[r²SCAN] Hf6RuSn2 (P-62m, no. 189): mean atomic volume = 21.1 Å3/atom
[r²SCAN] K3CuF6 (P-1, no. 2): mean atomic volume = 16.0 Å3/atom
[r²SCAN] La6AgZn3 (P21/m): mean atomic volume = 28.1 Å3/atom
[r²SCAN] Sr2Pd3Ag (R-3m, no. 166): mean atomic volume = 21.0 Å3/atom
[r²SCAN] Li4MgCd3 (P-4m2, no. 115): mean atomic volume = 18.9 Å3/atom
[r2SCAN+rVV10] NaTl4I5 (Immm, no. 71): mean atomic volume = 40.2 Å3/atom
[r2SCAN+U] CaMnAs2O7 (P21/c, no. 14): mean atomic volume = 13.9 Å3/atom
[r²SCAN] Zr2Cr4Al3C3 (C2/c, no. 15): mean atomic volume = 12.8 Å3/atom